{"compound": "Ba2FeOsO6", "space_group": "No. 186", "method": "r2SCAN", "atomic volume [Å³ per atom]": 14}
{"compound": "MnPt(CN)3", "space_group": "No. 12", "method": "PBEsol", "crystallographic density D_x [g/cc]": 4.65}
{"compound": "La2FeIrO6", "space_group": "P21/c", "method": "r2SCAN", "crystallographic density D_x [g/cc]": 8.31, "ΔE vs. competing phases [meV/atom]": 23, "atomisation energy per atom [eV per atom]": 6.19}
{"compound": "Lu2O2(SeO4)", "space_group": "No. 15", "method": "HSE06", "atomic volume [Å³ per atom]": 12}